DFT results

compound & space group & case & theory & remark & result \\
\hline
α-quartz SiO$_2$ & - & As–B complex (As$_{Si}$–B$_{Si}$), charge -1, spin 1/2, about C1 symmetry, nucleus: O with 1 Si at 1.61 Å and 1 As at 1.76 Å, 1.76 Å from the atom with the most spin & r2SCAN on HSE06 geometries & this charge is never the stable one & ¹⁷O quadrupole coupling constant -7.56 MHz; Voronoi spin population of the atom 0.025 electrons \\
InGaZnO$_4$ & #10 & Ga–N complex (Ga$_{Zn}$–N$_{O}$), Ga and Zn ordered in rows, charge +1, spin 1/2, on the O site with 2 Ga and 2 Zn at a mean 2.03 Å, about Cs symmetry, nucleus: O with 2 Ga at 1.89 to 2.17 Å and 2 Zn at 1.96 to 1.99 Å, 2.79 Å from the atom with the most spin, mean of 2 alike & PBEsol on HSE06 geometries & the sign means little, as η is near 1 & ¹⁷O quadrupole coupling constant 2.59 MHz \\